Computed values

the tin selenide SnSe5 [C2/m, monoclinic] was studied in HSE06 + SOC, where its undoped Seebeck coefficient at 600 K in the density-of-states scattering model equals -575 μV K⁻¹ and its undoped Seebeck coefficient at 900 K in the density-of-states scattering model equals -406 μV K⁻¹.
Within HSE06 + SOC, Zr2Ni2GaBi intermetallic [I-42d, tetragonal] is found to have an undoped Seebeck coefficient at 300 K in the density-of-states scattering model of -884 μV K⁻¹, an undoped Seebeck coefficient at 600 K in the density-of-states scattering model of -440 μV K⁻¹ and an undoped Seebeck coefficient at 900 K in the density-of-states scattering model of -318 μV K⁻¹.
YInSeS [P-6m2, hexagonal] was studied in r2SCAN + SOC (remark: The undoped crystal's own electrons and holes change the coefficient by 10 μV/K or more up to 10¹⁸ per cm³ at 900 K, and the second set's often at heavier doping and lower temperature too. Those values hang on the gap, and on giving electrons and holes the same relaxation time. r2SCAN usually makes a gap too narrow. HSE06 gives these bands a gap of 1.16 eV), where its undoped Seebeck coefficient at 600 K in the density-of-states scattering model equals 724 μV K⁻¹ and its undoped Seebeck coefficient at 900 K in the density-of-states scattering model equals 514 μV K⁻¹.
Within r2SCAN + SOC, ordered Ge0.1875Si0.8125 [P1, triclinic] (remark: The undoped crystal's own electrons and holes change the coefficient by 10 μV/K or more up to 10¹⁹ per cm³ at 900 K, and the second set's often at heavier doping and lower temperature too. Those values hang on the gap, and on giving electrons and holes the same relaxation time. r2SCAN usually makes a gap too narrow. HSE06 gives these bands a gap of 1.06 eV) is found to have an undoped Seebeck coefficient at 600 K in the density-of-states scattering model of 82 μV K⁻¹ and an undoped Seebeck coefficient at 900 K in the density-of-states scattering model of 68 μV K⁻¹.
Within r2SCAN + SOC, ordered In0.5Al0.5Se [I4/mcm, tetragonal] (remark: The undoped crystal's own electrons and holes change the coefficient by 10 μV/K or more up to 10²¹ per cm³ at 300 K, up to 10²¹ at 600 K and up to 10²¹ at 900 K, and the second set's often at heavier doping and lower temperature too. Those values, of which some even have their sign reversed, hang on the overlap, and on giving electrons and holes the same relaxation time. r2SCAN can close a real gap. HSE06 gives these bands no gap) is found to have an undoped Seebeck coefficient at 300 K in the density-of-states scattering model of -20 μV K⁻¹, an undoped Seebeck coefficient at 600 K in the density-of-states scattering model of -47 μV K⁻¹ and an undoped Seebeck coefficient at 900 K in the density-of-states scattering model of -63 μV K⁻¹.
Within r2SCAN + SOC, Mo2Te3Se [P3m1] (remark: The undoped crystal's own electrons and holes change the coefficient by 10 μV/K or more up to 10¹⁸ per cm³ at 600 K and up to 10¹⁹ at 900 K, and the second set's often at heavier doping and lower temperature too. Those values, of which some even have their sign reversed, hang on the gap, and on giving electrons and holes the same relaxation time. r2SCAN usually makes a gap too narrow. HSE06 gives these bands a gap of 0.94 eV) is found to have an undoped Seebeck coefficient at 300 K in the density-of-states scattering model of -463 μV K⁻¹, an undoped Seebeck coefficient at 600 K in the density-of-states scattering model of -135 μV K⁻¹ and an undoped Seebeck coefficient at 900 K in the density-of-states scattering model of -40 μV K⁻¹.
Within HSE06 + SOC, palladium disulfide [C2/m, monoclinic] is found to have an undoped Seebeck coefficient at 600 K in the density-of-states scattering model of 64 μV K⁻¹ and an undoped Seebeck coefficient at 900 K in the density-of-states scattering model of 50 μV K⁻¹.
MoSeS [P-3m1] was studied in HSE06 + SOC, where its undoped Seebeck coefficient at 900 K in the density-of-states scattering model equals 584 μV K⁻¹.
the thallium praseodymium telluride TlPrTe2 [R-3m, rhombohedral] was studied in DFT-HSE06, where its undoped Seebeck coefficient at 600 K in the density-of-states scattering model equals 775 μV K⁻¹ and its undoped Seebeck coefficient at 900 K in the density-of-states scattering model equals 514 μV K⁻¹.
Within r2SCAN + SOC, Ba2SnTe3 [C2/c] is found to have an undoped Seebeck coefficient at 900 K in the density-of-states scattering model of -1062 μV K⁻¹.
Within HSE06 + SOC, ordered GaSb0.125As0.875 [F-43m, cubic] is found to have an undoped Seebeck coefficient at 600 K in the density-of-states scattering model of -684 μV K⁻¹ and an undoped Seebeck coefficient at 900 K in the density-of-states scattering model of -450 μV K⁻¹.
Within r2SCAN + SOC, ordered Bi2Se0.5S2.5 [C2/m, monoclinic] (remark: The undoped crystal's own electrons and holes change the coefficient by 10 μV/K or more up to 10¹⁸ per cm³ at 300 K, up to 10²⁰ at 600 K and up to 10²⁰ at 900 K, and the second set's often at heavier doping and lower temperature too. Those values, of which some even have their sign reversed, hang on the gap, and on giving electrons and holes the same relaxation time. r2SCAN usually makes a gap too narrow. HSE06 gives these bands a gap of 0.44 eV) is found to have an undoped Seebeck coefficient at 300 K in the density-of-states scattering model of -446 μV K⁻¹, an undoped Seebeck coefficient at 600 K in the density-of-states scattering model of -242 μV K⁻¹ and an undoped Seebeck coefficient at 900 K in the density-of-states scattering model of -174 μV K⁻¹.
Hf2ZrSe6 [C2/m] was studied in HSE06 + SOC, where its undoped Seebeck coefficient at 600 K in the density-of-states scattering model equals 432 μV K⁻¹ and its undoped Seebeck coefficient at 900 K in the density-of-states scattering model equals 246 μV K⁻¹.
Within HSE06 + SOC, rhombohedral cesium germanium tribromide [R3m, rhombohedral] is found to have an undoped Seebeck coefficient at 900 K in the density-of-states scattering model of 724 μV K⁻¹.
Within HSE06 + SOC, Ag8SF6 [R-3, rhombohedral] is found to have an undoped Seebeck coefficient at 600 K in the density-of-states scattering model of -902 μV K⁻¹ and an undoped Seebeck coefficient at 900 K in the density-of-states scattering model of -601 μV K⁻¹.
the lithium barium phosphide LiBaP [P63/mmc, hexagonal] was studied in HSE06 + SOC, where its undoped Seebeck coefficient at 900 K in the density-of-states scattering model equals 105 μV K⁻¹.
Within HSE06 + SOC, the silver zinc gallium telluride AgZn2GaTe4 [I-42m, tetragonal] is found to have an undoped Seebeck coefficient at 900 K in the density-of-states scattering model of -826 μV K⁻¹.
Within r2SCAN + SOC, the barium platinum phosphide BaPt2P3 [P21/c, monoclinic] (remark: The undoped crystal's own electrons and holes change the coefficient by 10 μV/K or more up to 10¹⁸ per cm³ at 300 K, up to 10²⁰ at 600 K and up to 10²⁰ at 900 K, and the second set's often at heavier doping and lower temperature too. Those values hang on the gap, and on giving electrons and holes the same relaxation time. r2SCAN usually makes a gap too narrow. HSE06 gives these bands a gap of 0.46 eV) is found to have an undoped Seebeck coefficient at 300 K in the density-of-states scattering model of 254 μV K⁻¹, an undoped Seebeck coefficient at 600 K in the density-of-states scattering model of 115 μV K⁻¹ and an undoped Seebeck coefficient at 900 K in the density-of-states scattering model of 41 μV K⁻¹.
AgGe2As3 [Cc] was studied in HSE06 + SOC, where its undoped Seebeck coefficient at 300 K in the density-of-states scattering model equals -23 μV K⁻¹, its undoped Seebeck coefficient at 600 K in the density-of-states scattering model equals -28 μV K⁻¹ and its undoped Seebeck coefficient at 900 K in the density-of-states scattering model equals -33 μV K⁻¹.
ordered Ba0.5Ca0.5As [P-62m, hexagonal] was studied in r2SCAN + SOC (remark: The undoped crystal's own electrons and holes change the coefficient by 10 μV/K or more up to 10¹⁹ per cm³ at 300 K, up to 10²⁰ at 600 K and up to 10²⁰ at 900 K, and the second set's often at heavier doping and lower temperature too. Those values, of which some even have their sign reversed, hang on the gap, and on giving electrons and holes the same relaxation time. r2SCAN usually makes a gap too narrow. HSE06 gives these bands a gap of 0.46 eV), where its undoped Seebeck coefficient at 300 K in the density-of-states scattering model equals -64 μV K⁻¹, its undoped Seebeck coefficient at 600 K in the density-of-states scattering model equals -107 μV K⁻¹ and its undoped Seebeck coefficient at 900 K in the density-of-states scattering model equals -168 μV K⁻¹.
Within HSE06 + SOC, epsilon-silver vanadium oxide [C2/m, monoclinic] is found to have an undoped Seebeck coefficient at 900 K in the density-of-states scattering model of -899 μV K⁻¹.
Within r2SCAN + SOC, InSiP3 [Pnma, orthorhombic] (remark: The undoped crystal's own electrons and holes change the coefficient by 10 μV/K or more up to 10¹⁸ per cm³ at 300 K, up to 10¹⁹ at 600 K and up to 10²⁰ at 900 K, and the second set's often at heavier doping and lower temperature too. Those values, of which some even have their sign reversed, hang on the gap, and on giving electrons and holes the same relaxation time. r2SCAN usually makes a gap too narrow. HSE06 gives these bands a gap of 0.50 eV) is found to have an undoped Seebeck coefficient at 300 K in the density-of-states scattering model of -63 μV K⁻¹, an undoped Seebeck coefficient at 600 K in the density-of-states scattering model of 31 μV K⁻¹ and an undoped Seebeck coefficient at 900 K in the density-of-states scattering model of 72 μV K⁻¹.
Within HSE06 + SOC, stannite Cu2HgSiTe4 [I-42m] is found to have an undoped Seebeck coefficient at 600 K in the density-of-states scattering model of -456 μV K⁻¹ and an undoped Seebeck coefficient at 900 K in the density-of-states scattering model of -325 μV K⁻¹.
Within DFT-HSE06, ErHCl [R-3m, rhombohedral] is found to have an undoped Seebeck coefficient at 300 K in the density-of-states scattering model of 60 μV K⁻¹, an undoped Seebeck coefficient at 600 K in the density-of-states scattering model of 101 μV K⁻¹ and an undoped Seebeck coefficient at 900 K in the density-of-states scattering model of 94 μV K⁻¹.